Calculated properties

Calculations on Mg₂Pt₅AsP [P4mm, #99] with MS-B86bl (remark: doubtful: the cell and its end members may not have kept one structure) yield a ΔH_mix relative to Mg₂Pt₅P₂ (P4/mmm) and Mg₂Pt₅As₂ (P4/mmm) of 4.538 meV atom⁻¹.